When BiRaO2Br (No. 12) is calculated with vdW-DF3-opt2, the net magnetic moment is 0.00 μB per atom.